interstitial H atom near the interface of a SiO₂ layer on Si(110), distance 5.2 Å into a-SiO₂ from interface 2, bonding: 1 O (charge +1), 1 Si (charge -1), EF = VBM of Si, referenced to H₂ molecules by r2SCAN (remark: one site in one model; its depth differs with its charge; not checked against measurements) => ΔHf (q = -1) 2.68 eV
H interstitial near the amorphous Al₂O₃/monolayer WSe₂ interface, 0.4 Å into the monolayer WSe2 from interface 2, bonded to 1 O at charge +1, bonded to 2 Al at charge -1, Fermi level at the VBM of monolayer WSe2, against H2 molecules by r2SCAN+rVV10 (remark: one site in one model; its depth differs with its charge; not checked against measurements) => ΔHf (q = +1) -0.31 eV, ΔHf (q = -1) 1.71 eV
Al(CH3CH(CH2)CH3) adsorbed on Al-terminated NiAl(100) by rev-vdW-DF2 (remark: this method missed its lab check) => formation energy E_f with respect to solid aluminum and gaseous CH₄ and H₂ 1.24 eV
N_i near the SiO₂/Si₃N₄ interface, 1.1 Å into the amorphous SiO2 from interface 2, bonded to 1 N + 1 Si at charge +1, bonded to 3 Si at charge -3, Fermi level at the VBM of amorphous Si3N4, against N2 molecules by HSE06 (remark: one site in one model; includes a wider rearrangement of the stack; the defect moves or rebonds away from this site; not converged with the cell's size; an unsure charge correction; not checked against measurements) => ΔHf (q = -3) 9.55 eV
oxygen vacancy (V_O) in the vicinity of the β-Ga₂O₃(2̄01)/amorphous SiO₂ interface, 0.4 Å into the amorphous SiO2 from interface 2, at a site bonded to 2 Ga + 1 Si, Fermi level at the VBM of β-Ga2O3, against O2 molecules by HSE06 (remark: one site in one model; not checked against measurements) => ΔHf (q = +2) -2.67 eV, ΔHf (q = +1) 0.80 eV, ΔHf (q = 0) 4.44 eV
atomic H on the (111) facet of Ir precovered with 2.5 N,N′-dimethylacetamidinate ligands per square nanometre, 1.61 nm² cell, Me-amd: N,N'-dimethylacetamidinate by r2SCAN+rVV10//rev-vdW-DF2 (remark: the same calculation in rev-vdW-DF2 missed its lab check on clean surfaces) => E_f [reference species: H₂(g)] -0.61 eV
Cp adsorbed on Si/Ti-terminated Ti5Si3(0001) by RPBE//rev-vdW-DF2 (remark: the same calculation in rev-vdW-DF2 missed its lab check; the program warned about an electronic state) => ΔEf [CH₄(g)/H₂(g) reference] 5.51 eV
interstitial O near the interface of SiO2 on the polar faces of Al0.25Ga0.75N, 0.3 Å into the amorphous SiO2 from interface 2, the N face, (000-1), of Al0.25Ga0.75N against SiO2, bonded to 1 Ga + 1 O + 1 Si at charge +2, bonded to 1 Ga + 1 Si at charge -2, Fermi level at the VBM of Al0.25Ga0.75N, against O2 molecules by r2SCAN (remark: one site in one model; the defect moves or rebonds away from this site; not checked against measurements) => ΔHf (q = 0) 0.37 eV
CF₃C(O)CCO/Rh(100) by optB88-vdW//rev-vdW-DF2 (remark: the same calculation in rev-vdW-DF2 missed its lab check) => formation energy referenced to gas-phase H₂O, CH₄, HF and H₂ 6.15 eV
W_Ga near the a-Al₂O₃/a-InGa₃Zn₂O₈ interface, 0.6 Å into the amorphous InGa3Zn2O8 from interface 1, at a site bonded to 4 O, Fermi level at the VBM of amorphous InGa3Zn2O8, against bcc W and α-Ga by HSE06 (remark: one site in one model; includes a wider rearrangement of the stack; not converged with the cell's size; a hybrid's energy for a metal is a doubtful reference; not checked against measurements) => ΔHf (q = +2) -4.99 eV
adsorbed SiH₃SiH₂SiH₂ on NiSi(111) (mixed Ni/Si termination, PF₃ precoverage 2.6 nm⁻²), simulation cell of 1.16 nm² in the surface plane by r2SCAN+rVV10//rev-vdW-DF2 (remark: the same calculation in rev-vdW-DF2 missed its lab check on clean surfaces) => ΔEf [SiH₄(g)/H₂(g) reference] -0.92 eV, change in E_ads with respect to the pristine surface (positive = less strongly bound) 0.25 eV
extra O atom at an interstitial site near the amorphous Al₂O₃/amorphous SiO₂ interface, 2.0 Å into the amorphous Al₂O₃ layer from interface #1, charge-+1 geometry bonded to 1 Al + 1 O, charge--2 geometry bonded to 3 Al, EF at a-Al₂O₃ VBM, against the O₂ molecule by HSE06 (remark: one site in one model; not checked against measurements) => ΔHf (q = +1) -0.10 eV
oxygen vacancy (V_O) in amorphous indium tungsten oxide with In:W = 14:1, mean over sites, EF = E_CBM, vs. ½O₂ by HISS (remark: a learned potential made the glass; not checked against measurements; single trapped electrons weren't searched, and may be lower in hybrids) => charged-state formation energy (q = +2) 3.10 eV
germanium vacancy near the interface of HfO₂/SiO₂ on Si₀.₇₅Ge₀.₂₅(001) coherently strained to Si, 7.3 Å into the Si0.75Ge0.25 from interface 4, the lower (001) face of Si0.75Ge0.25 against SiO2, at a site bonded to 1 Ge + 3 Si, Fermi level at the VBM of Si0.75Ge0.25, against Ge by r2SCAN (remark: one site in one model; the defect moves or rebonds away from this site; not checked against measurements) => ΔHf (q = 0) 3.24 eV
ZrCp2Cl adsorbed on Si-terminated ZrSi2(021) (axes c < a < b) by RPBE//rev-vdW-DF2 (remark: the same calculation in rev-vdW-DF2 missed its lab check) => formation energy relative to Zr(s), CH₄(g), HCl(g) and H₂(g) 9.75 eV
Ni(tmeda)(C2H5)Cl adsorbed on Ni(111), tmeda: tetramethylethylenediamine by optB88-vdW//rev-vdW-DF2 (remark: the same calculation in rev-vdW-DF2 missed its lab check; some starts fell apart, so it may be short-lived) => formation energy relative to Ni(s), CH₄(g), NH₃(g), HCl(g) and H₂(g) 4.65 eV
AlH(CH₃)/F-covered γ-TiAl(110) (Al-terminated, 17.5 F/nm²), simulation cell of 1.37 nm² in the surface plane by r2SCAN+rVV10//rev-vdW-DF2 (remark: the same calculation in rev-vdW-DF2 missed its lab check on clean surfaces; the surface itself rearranges; the layer rearranges into a lower form than its reference; the search may have missed a lower arrangement of the layer; may include a further rebuilding of the surface; the slab's lower magnetic state isn't used) => E_form (ref. Al(s), CH₄(g)) 0.18 eV
interstitial H near the Al₂O₃/Al₀.₂₅Ga₀.₇₅N(0001) interface, 5.1 Å into a-Al₂O₃ from interface 1, Ga-face Al₀.₂₅Ga₀.₇₅N(0001)/a-Al₂O₃, bonded to 1 O for q = +1, to 2 Al for q = -1, EF = VBM of Al₀.₂₅Ga₀.₇₅N, relative to H₂ molecules by r2SCAN (remark: one site in one model; not checked against measurements) => ΔHf (q = +1) -2.03 eV
adsorbed NH₂NH on a ruthenium (101̄5) surface already covered with 1.8 ethylbenzene molecules per square nanometer, 1.69 nm² cell, PhEt: ethylbenzene by r2SCAN+rVV10//rev-vdW-DF2 (remark: the same calculation in rev-vdW-DF2 missed its lab check on clean surfaces) => ΔEf [NH₃(g)/H₂(g) reference] 0.32 eV
CH₂* on Cl-precovered Mo(110), 8.9 Cl nm⁻², simulation cell of 1.12 nm² in the surface plane by RPBE//rev-vdW-DF2 (remark: the same calculation in rev-vdW-DF2 missed its lab check on clean surfaces; the layer rearranges into a higher form than its reference, and a lower one may exist) => ΔEf [CH₄(g)/H₂(g) reference] 2.08 eV, change in E_ads with respect to the pristine surface (positive = less strongly bound) 1.37 eV
F on O's site in amorphous InGaZnO4, at an O site originally bonded to Zn at 1.96 Å, In at 2.03 Å, In at 2.08 Å, Fermi level at the conduction band minimum, against ½F2 and ½O2 by DD-PBE0 (remark: a learned potential made the glass; not checked against measurements; one site in one model) => charged-state formation energy (q = +1) -0.53 eV
an O vacancy near the interface of Al2O3 on In-terminated InAs(001), 3.2 Å into the amorphous Al2O3 from interface 2, the lower cation-terminated (001) face of InAs against Al2O3, at a site bonded to 3 Al, Fermi level at the VBM of InAs, against O2 molecules by r2SCAN (remark: one site in one model; includes a wider rearrangement of the stack; a nearby site is lower; a lower state of another sort isn't counted; a lower structure may be missing; not checked against measurements) => ΔHf (q = +2) 2.74 eV
atomic H adsorbed on Si-terminated NiSi2(111) precovered with 9.5 Cl per nm², 1.15 nm² cell by r2SCAN+rVV10//rev-vdW-DF2 (remark: the same calculation in rev-vdW-DF2 missed its lab check on clean surfaces; the surface itself rearranges) => E_f [reference species: H₂(g)] -0.19 eV, change in E_ads with respect to the pristine surface (positive = less strongly bound) 0.23 eV
missing aluminum atom near the interface of Al₀.₅Ga₀.₅N coherently grown on GaN(0001), 4.1 Å into the Al0.5Ga0.5N from interface 1, the Ga face, (0001), of GaN against Al0.5Ga0.5N, at a site bonded to 4 N, Fermi level at the VBM of GaN, against fcc Al by HSE06 (remark: one site in one model; the defect moves or rebonds away from this site; a hybrid's energy for a metal is a doubtful reference; not checked against measurements) => ΔHf (q = +2) 8.17 eV
an interstitial O2 molecule in amorphous In-Ga-Zn oxide (In:Ga:Zn = 1:1:2), at a site beside a void where it rests at charge 0 as a triplet O2 molecule, with O bonded to no metal, and O bonded to no metal, Fermi level at the conduction band minimum, against O2 gas by HSE06 (relaxed in HSE06) (remark: a learned potential made the glass; not checked against measurements, and a related check on crystals missed; without dispersion; one site in one model; includes a lasting rearrangement of the glass) => charged-state formation energy (q = -1) 0.49 eV, charged-state formation energy (q = -2) -0.06 eV
SiH₂Cl/Mo₃Si(110) (Si termination, N(CH₃)₂ precoverage 3.7 nm⁻²), simulation cell of 1.35 nm² in the surface plane by optB88-vdW//rev-vdW-DF2 (remark: the same calculation in rev-vdW-DF2 missed its lab check on clean surfaces; the layer rearranges into a higher form than its reference, and a lower one may exist; the search may have missed a lower arrangement of the layer) => ΔE_form with SiH₄, HCl and H₂ gases as the energy reference -1.74 eV, change in E_ads with respect to the pristine surface (positive = less strongly bound) 0.19 eV
H adatom on Al/Ir-terminated IrAl(110) with 2.9 PF₃ per nm² preadsorbed, simulation cell of 1.02 nm² in the surface plane by optB88-vdW//rev-vdW-DF2 (remark: the same calculation in rev-vdW-DF2 missed its lab check on clean surfaces) => E_f [reference species: H₂(g)] -0.63 eV, change in E_ads with respect to the pristine surface (positive = less strongly bound) -0.05 eV
atomic C adsorbed on Si-terminated TaSi2(10-12) precovered with 15.7 Si per nm², 1.53 nm² cell by optB88-vdW//rev-vdW-DF2 (remark: the same calculation in rev-vdW-DF2 missed its lab check on clean surfaces; the surface itself rearranges; the layer rearranges into a lower form than its reference; an adsorbed state may be short-lived; the layer has a lower arrangement that the search missed; the layer is metastable) => ΔEf [CH₄(g)/H₂(g) reference] 1.94 eV
V_O defect in the interface region of a-La₂O₃ on a-SiO₂, depth 2.9 Å in a-La₂O₃ from interface 2, site with 4 La bonds, Fermi level at the a-La₂O₃ valence-band maximum, referenced to O₂ molecules by r2SCAN (remark: one site in one model; includes a wider rearrangement of the stack; not converged with the cell's size; not checked against measurements) => ΔHf (q = 0) 6.29 eV
SiH2CH3 adsorbed on Si-terminated tetragonal WSi2(112) precovered with 4.8 CH3 per nm², 1.24 nm² cell by optB88-vdW//rev-vdW-DF2 (remark: the same calculation in rev-vdW-DF2 missed its lab check on clean surfaces; the surface itself rearranges) => ΔE_form with CH₄, SiH₄ and H₂ gases as the energy reference 0.04 eV
HfCp(NH)Cl3 adsorbed on Hf/N-terminated HfN(100) by RPBE//rev-vdW-DF2 (remark: the same calculation in rev-vdW-DF2 missed its lab check) => formation energy relative to Hf(s), CH₄(g), HCl(g), NH₃(g) and H₂(g) -1.84 eV
Si_Hf near the a-HfO₂/a-In₃GaZn₂O₈ interface, 2.5 Å into the amorphous HfO2 from interface 1, at a site bonded to 8 O, Fermi level at the VBM of amorphous In3GaZn2O8, against Si and hcp Hf by HISS (remark: one site in one model; not converged with the cell's size; a hybrid's energy for a metal is a doubtful reference; not checked against measurements) => ΔHf (q = +4) -0.80 eV, ΔHf (q = +3) 0.06 eV, ΔHf (q = 0) 3.61 eV